First-principles data

EtSH adsorbed on fluorinated α-Al2O3(0001), with 5.1 terminal F and 5.1 bridging F per nm², intact molecule, surface coverage 0.73 nm^-2 by r2SCAN+rVV10 -> shortest adsorbate–surface S–Al distance 2.43 angstrom, largest S-C bond length change, adsorbed minus free molecule 0.018 angstrom